Task: estimate the HSE06 result for interstitial C in monoclinic ZrO2 [P21/c] (net spin 1 μB at charge -3 and 0 μB at charge -4, in a metastable form at charge -3) (remark: one charge is never the lowest (negative U); the same atoms are lower as another defect; the host also self-traps holes; such values missed their lab check).
Answer: photoluminescence linewidth at 0 K for recombination of a valence-band hole with the defect in charge state -4 0.43 eV

Task: estimate the PBEsol on r2SCAN geometries result for an extra Ga atom in amorphous W4N (relaxed from the largest voids, mean over sites) (remark: the same calculation in r2SCAN missed its lab check; a learned potential made the glass; the glass settled further at some sites; single hops understate the barrier to diffusion).
Answer: smallest single-jump activation barrier 1.40 eV and solution energy at the easiest hop's saddle against bulk Ga 1.95 eV

Task: estimate the ωB97M-V//ωB97X-D3(BJ) result for the exchange reaction TiBr4(g) + TiCl4(g) → TiBr3Cl(g) + TiBrCl3(g) (remark: not checked against measurements).
Answer: H(TS) − ΣH(isolated starting reactants) at 298 K for step 2 of 2 on the singlet path 14.0 kJ mol⁻¹

Task: estimate the RPBE//r2SCAN+rVV10 result for the etch step (*O)3Si(OH) + HF(g) + NH3(g) → (*O)3SiF + H2O(g) + NH3(g) (HF replacing OH, with NH3 as the proton's relay) on hydroxylated α-cristobalite SiO2(101) with 4.9 single silanols per nm² (simulation cell with a 1.63 nm² cross-section parallel to the surface) (remark: r2SCAN+rVV10 missed its lab check on barriers; a higher saddle may lie on the way; the saddle covers only a later part of the step; the saddle covers only part of the step).
Answer: reverse reaction barrier with the products still adsorbed 1.13 eV

Q: What does r2SCAN-D4/SMD//B3LYP-D4 give for the Sc-N hydrolysis step in acidic wet etching of ScN (modeled by the Sc(OH)F(H2O)-NHSc(OH)2(H2O) cluster) with aqueous H3O⁺ (with 3 extra water molecules treated explicitly, 1 mol L⁻¹ etchant, via hydrolysis) (remark: this method missed its lab check; the change with temperature is unreliable; the metal has fewer neighbors than in many solids, so may react far more easily than its film; the metal may hold too few waters; ωB97M-V's barriers on metals are below measured ones; forms with a further bridge, which can be much lower, were left out)?
A: The per-bond log10 TST rate (rate in s⁻¹) for 1 M etchant at T = 80 °C is 5.3 and the per-bond log10 TST rate (rate in s⁻¹) for 1 M etchant at T = 160 °C is 6.6.

Q: What does r2SCAN with semicore states give for an O atom (bonded to 2 Ga and 1 Zn at 1.81 to 1.95 Å) in amorphous Ga-Zn-O with Ga:Zn = 2:1 (defect-free, melt-quenched sample 6) (remark: such values missed their lab check; a learned potential made the glass)?
A: The ¹⁷O C_Q is 5.47 MHz.

Q: What does RPBE-D3//r2SCAN+rVV10 give for the WCl5/GaN(10-10) adsorption system with a bare substrate (coverage 1.01 per nm², reacted: split into WCl4 (on Ga and N) and Cl (on Ga), 1 W-Cl bond opened) (remark: not checked against measurements; other products may be lower)?
A: The reaction energy for chemisorption from the gas, with reaction at the surface (negative = exothermic) is -4.13 eV.

Q: What does HSE06 ΔSCF on r2SCAN geometries give for an O atom (of a hydroxyl; neighbours Zn at 1.95 Å (which has 4 O), Zn at 1.97 Å (4 O), Zn at 2.03 Å (4 O); H at 1.028 Å; 1.03 Å from the defect) at interstitial H (charge +1; as a hydroxyl; nearest metals Zn at 2.3 Å, Zn at 2.4 Å, Zn at 2.6 Å, Zn at 2.6 Å and Zn at 2.6 Å) in amorphous In-Zn oxide (In:Zn = 1:2) (remark: a learned potential made the glass; without the cell's charged background, about 0.2 eV higher per unit of positive charge)?
A: The O 1s core-level binding energy shift relative to the O average in the defect-free film is 1.79 eV.

Q: What does r2SCAN ΔSCF give for an In atom (neighbours O at 2.03, 2.05, 2.05 and 2.10 Å; nearest metal Zn at 2.95 Å) in amorphous In-Zn-O with In:Zn = 1:5 (defect-free, melt-quenched sample 6) (remark: not checked against measurements; a learned potential made the glass)?
A: The In 3d core-level binding energy shift relative to the In average in the defect-free film is 0.36 eV.

Q: What does DD-RSH-CAM give for a substitutional As impurity at the Y site in Al3YN4 [Cm, #8] (alloy with ordered site occupancies)?
A: The shortest As–N bond length, q = -2 is 1.89 Å and the off-centre displacement of the As atom at charge -2 is 0.57 Å.

Task: estimate the LDA on r2SCAN+rVV10 geometries result for a shorted capacitor of tetragonal (P4mm) PbZr0.5Ti0.5O3 (001) between Ni(001) electrodes (16 cation planes thick, ending in (Zr,Ti)O2 below and PbO above, ordered alloy, fcc Ni strained to fit the film, single domain) (remark: not checked against measurements; an interface reacted; carriers spilled into the film in r2SCAN+rVV10, so barriers and fields reflect a pinned band edge, not the interface).
Answer: change in mean electron barrier of both interfaces on polarization reversal (Pup − P_down) 0.68 eV

Q: What does LAK on r2SCAN geometries give for a Zn atom (with a share of the trapped electrons; neighbours O at 1.95, 2.00 and 2.07 Å; nearest metal Ga at 2.41 Å; 4.01 Å from the defect) at interstitial H (charge -1; as a hydroxyl; nearest metals Zn at 2.2 Å, Zn at 2.4 Å, Zn at 2.4 Å, Zn at 2.5 Å and Zn at 2.6 Å) in amorphous Ga-Zn-O with Ga:Zn = 1:2 (remark: such values missed their lab check; a learned potential made the glass; metals trap two of the electrons, and in HSE06 such forms are almost never as stable as charge +1; includes a lasting rearrangement of the glass)?
A: The zinc-67 quadrupolar coupling C_Q is -18.6 MHz and the electric field gradient asymmetry parameter is 0.30.